Task: estimate the CCSD(T)//ωB97X-D3(BJ) result for gas-phase TiF4⁺ production via e⁻ + TiF4(PH3) → TiF4⁺ + PH3 + 2e⁻ (remark: not checked against measurements; some of this molecule's thresholds have a large triples correction).
Answer: thermochemical threshold at 0 K 14.70 eV

Task: estimate the CCSD(T)//ωB97X-D3(BJ) result for dissociative electron attachment to gas-phase Fe(CO)3(N2) producing Fe(CO)3⁻ and N2 (remark: not checked against measurements; some of this molecule's thresholds have a large triples correction; spin-contaminated; a ground state's spin is unsure).
Answer: thermochemical threshold at 0 K -0.94 eV

Q: What does r2SCAN-D4//ωB97X-D3(BJ) give for the gas-phase dissociative ionization e⁻ + Ti(NCO)(NMe2)3 → Ti(NCO)(NMe2)2⁺ + NMe2 + 2 e⁻ (remark: not checked against measurements)?
A: The thermochemical threshold at 0 K is 9.57 eV.

Task: estimate the CCSD(T)//ωB97X-D3(BJ) result for the gas-phase dissociative ionization e⁻ + AlCl2(OPh) → AlCl(OPh) + Cl⁺ + 2 e⁻ (remark: not checked against measurements).
Answer: thermochemical threshold at 0 K 17.92 eV

Q: What does CCSD(T)//ωB97X-D3(BJ) give for the gas-phase dissociative electron attachment e⁻ + HfCl3(OEt) → HfCl3⁻ + OEt (remark: not checked against measurements; a structure keeps a stray imaginary mode)?
A: The thermochemical threshold at 0 K is 4.02 eV.

Q: What does PBE0-D3(BJ)//ωB97X-D3(BJ) give for the gas-phase ion-pair formation e⁻ + W(NMe2) → W⁻ + NMe2⁺ (rearranged) + e⁻ (remark: not checked against measurements)?
A: The thermochemical threshold at 0 K is 8.26 eV.

Task: estimate the CCSD(T)//ωB97X-D3(BJ) result for the gas-phase dissociative electron attachment e⁻ + HfCl4(AsH3) → HfCl3(AsH3) + Cl⁻ (remark: not checked against measurements).
Answer: thermochemical threshold at 0 K 1.59 eV

Task: estimate the B2GP-PLYP-D3(BJ)//ωB97X-D3(BJ) result for the gas-phase dissociative ionization e⁻ + Se(NH2)(NHtBu) → Se(NH2)⁺ + NHtBu + 2 e⁻ (remark: not checked against measurements).
Answer: thermochemical threshold at 0 K 10.71 eV

Q: What does CCSD(T)//ωB97X-D3(BJ) give for the gas-phase ion-pair formation e⁻ + TeMe(OtBu) → TeMe⁻ + OtBu⁺ (rearranged) + e⁻ (remark: not checked against measurements)?
A: The thermochemical threshold at 0 K is 6.55 eV.

Task: estimate the B2GP-PLYP-D3(BJ)//ωB97X-D3(BJ) result for the gas-phase dissociative ionization e⁻ + CoCp(CO)(NMe3) → Co(CO)(NMe3)⁺ + Cp + 2 e⁻ (remark: not checked against measurements; the double hybrid and the other functionals disagree; a ground state's spin is unsure; spin-contaminated).
Answer: thermochemical threshold at 0 K 7.81 eV

Q: What does B2GP-PLYP-D3(BJ)//ωB97X-D3(BJ) give for the gas-phase dissociative electron attachment e⁻ + Zr(NCO)(NMe2)3 → Zr(NMe2)3 + NCO⁻ (remark: not checked against measurements)?
A: The thermochemical threshold at 0 K is 2.07 eV.

Task: estimate the B2GP-PLYP-D3(BJ)//ωB97X-D3(BJ) result for the gas-phase ion-pair formation e⁻ + Pt(C2Me2)(CO)2 → Pt(C2Me2)(CO)⁻ + CO⁺ + e⁻ (C2Me2: 2-butyne) (remark: not checked against measurements).
Answer: thermochemical threshold at 0 K 14.72 eV

Task: estimate the B2GP-PLYP-D3(BJ)//ωB97X-D3(BJ) result for the gas-phase dissociative ionization e⁻ + Nb(O)Et3 → Nb(O)Et2⁺ + C2H5 + 2 e⁻ (remark: not checked against measurements).
Answer: thermochemical threshold at 0 K 9.06 eV

Task: estimate the PBE0-D3(BJ)//ωB97X-D3(BJ) result for the gas-phase dissociative electron attachment e⁻ + Sc(NEtMe)2(OH) → Sc(NEtMe)(OH)⁻ (rearranged) + NEtMe (remark: not checked against measurements).
Answer: thermochemical threshold at 0 K 3.00 eV

Task: estimate the ωB97M-V//ωB97X-D3(BJ) result for the gas-phase dissociative ionization e⁻ + BMe2(NiPr2) → BMe2⁺ + NiPr2 + 2 e⁻ (remark: not checked against measurements).
Answer: thermochemical threshold at 0 K 11.03 eV

Q: What does PBE0-D3(BJ)//ωB97X-D3(BJ) give for the gas-phase dissociative ionization e⁻ + Zr(OMe)4(SMe2) → Zr(OMe)4⁺ + Me2S + 2 e⁻ (remark: not checked against measurements)?
A: The thermochemical threshold at 0 K is 9.21 eV.

Task: estimate the r2SCAN-D4//ωB97X-D3(BJ) result for the gas-phase ion-pair formation e⁻ + SbMe2(tBu) → SbMe(tBu)⁺ + CH3⁻ + e⁻ (remark: not checked against measurements).
Answer: thermochemical threshold at 0 K 9.63 eV

Q: What does r2SCAN-D4//ωB97X-D3(BJ) give for the gas-phase dissociative ionization e⁻ + MnCp(CO)(NCMe) → Mn(CO)(NCMe) + Cp⁺ + 2 e⁻ (NCMe: acetonitrile) (remark: not checked against measurements; a ground state's spin is unsure)?
A: The thermochemical threshold at 0 K is 11.31 eV.

Task: estimate the r2SCAN-D4//ωB97X-D3(BJ) result for the gas-phase dissociative electron attachment e⁻ + InCl2(hfac) → InCl2 + hfac⁻ (hfac: hexafluoroacetylacetonato) (remark: not checked against measurements).
Answer: thermochemical threshold at 0 K -0.34 eV

Task: estimate the ωB97M-V//ωB97X-D3(BJ) result for the gas-phase dissociative electron attachment e⁻ + SiF3(iPr-amd) → SiF3⁻ + iPr-amd (iPr-amd: N,N'-diisopropylacetamidinato) (remark: not checked against measurements).
Answer: thermochemical threshold at 0 K 2.32 eV

Q: What does PBE0-D3(BJ)//ωB97X-D3(BJ) give for the gas-phase dissociative ionization e⁻ + Co(CO)2(NO)(py) → Co(CO)2(py) + NO⁺ + 2 e⁻ (py: pyridine) (remark: not checked against measurements)?
A: The thermochemical threshold at 0 K is 11.52 eV.

Task: estimate the CCSD(T)//ωB97X-D3(BJ) result for the gas-phase ion-pair formation e⁻ + InMe2(SiCl3) → InMe2⁺ + SiCl3⁻ + e⁻ (remark: not checked against measurements).
Answer: thermochemical threshold at 0 K 5.78 eV

Q: What does ωB97M-V//ωB97X-D3(BJ) give for the gas-phase dissociative electron attachment e⁻ + Co(CO)2(NO)(PMe3) → Co(CO)2(PMe3) + NO⁻ (remark: not checked against measurements; spin-contaminated)?
A: The thermochemical threshold at 0 K is 1.70 eV.

Q: What does B2GP-PLYP-D3(BJ)//ωB97X-D3(BJ) give for the gas-phase dissociative ionization e⁻ + VCl3(SMe) → VCl3 + SMe⁺ (rearranged) + 2 e⁻ (remark: not checked against measurements)?
A: The thermochemical threshold at 0 K is 10.62 eV.

Task: estimate the r2SCAN-D4//ωB97X-D3(BJ) result for the gas-phase dissociative electron attachment e⁻ + CoH(iPr-amd) → Co(iPr-amd) + H⁻ (iPr-amd: N,N'-diisopropylacetamidinato) (remark: not checked against measurements).
Answer: thermochemical threshold at 0 K 2.35 eV

Q: What does B2GP-PLYP-D3(BJ)//ωB97X-D3(BJ) give for the gas-phase dissociative electron attachment e⁻ + YCl2(OtBu) → YCl2⁻ + OtBu (remark: not checked against measurements)?
A: The thermochemical threshold at 0 K is 3.68 eV.

Q: What does B2GP-PLYP-D3(BJ)//ωB97X-D3(BJ) give for the gas-phase dissociative ionization e⁻ + Hf(OMe)4(SMe2) → Hf(OMe)4 + Me2S⁺ + 2 e⁻ (remark: not checked against measurements)?
A: The thermochemical threshold at 0 K is 9.01 eV.

Task: estimate the CCSD(T)//ωB97X-D3(BJ) result for dissociative electron attachment to gas-phase NbF5(PH3) producing NbF5⁻ and PH3 (remark: not checked against measurements).
Answer: thermochemical threshold at 0 K -1.38 eV

Q: What does B2GP-PLYP-D3(BJ)//ωB97X-D3(BJ) give for the gas-phase dissociative ionization e⁻ + LaH(OiPr)2 → La(OiPr)2 + H⁺ + 2 e⁻ (remark: not checked against measurements)?
A: The thermochemical threshold at 0 K is 16.22 eV.

Task: estimate the PBE0-D3(BJ)//ωB97X-D3(BJ) result for the gas-phase dissociative ionization e⁻ + MnCp(CO)(NCMe) → MnCp(CO) + MeCN⁺ + 2 e⁻ (NCMe: acetonitrile) (remark: not checked against measurements; a ground state's spin is unsure).
Answer: thermochemical threshold at 0 K 12.34 eV

Task: estimate the ωB97M-V//ωB97X-D3(BJ) result for the gas-phase dissociative ionization e⁻ + V(O)Et3 → V(O)Et2 + C2H5⁺ + 2 e⁻ (remark: not checked against measurements).
Answer: thermochemical threshold at 0 K 9.92 eV

Q: What does CCSD(T)//ωB97X-D3(BJ) give for the gas-phase dissociative ionization e⁻ + SnCl3(OEt) → SnCl2(OEt)⁺ + Cl + 2 e⁻ (remark: not checked against measurements)?
A: The thermochemical threshold at 0 K is 11.79 eV.